Si$_6$CGe$_5$ (P3m1, no. 156), vanadium atom occupying a silicon lattice site (site 6 of 6), site fraction 1/18 / PBEsol / substitution energy: 2.62 eV
Sc2In2GaN5 (Cm), O substituting for N (site 4 of 5), 1 in 15 / r2SCAN+D3(BJ) / substitution energy: -1.62 eV
beta-Si$_3$N$_4$, carbon atom occupying a nitrogen lattice site (site 2 of 2), site fraction 1/16 / PBEsol / substitution energy: 3.89 eV
NaLiAl$_2$O$_4$ (C2/m, no. 12), barium atom occupying a sodium lattice site, site fraction 1/4 / SevenNet-l3i5 (machine-learned potential) / substitution energy: 3.63 eV
HfGeO$_4$ (Cmmm, no. 65), boron atom occupying a germanium lattice site, -0.8% biaxial strain in the (010) plane (indexed on the ordered cell), 1 in 4 / PBEsol / substitution energy: 1.83 eV
Heusler ScCu$_2$In (Fm-3m, no. 225), lead atom occupying an indium lattice site, site fraction 1/8 / PET-MAD-S 1.6 (machine-learned potential) / substitution energy: 0.56 eV
cubic PdCs2I6 (Fm-3m), iridium at the palladium position (Ir(Pd)), 1 out of 4 / PBE (remark: doubtful: it includes the strain energy of another functional's geometry) / substitution energy: 0.64 eV
chalcopyrite CuGaSe2 (I-42d), Hg substituting for Cu, 1 in 8 / PBE (remark: doubtful: it includes the strain energy of another functional's geometry) / substitution energy: 1.14 eV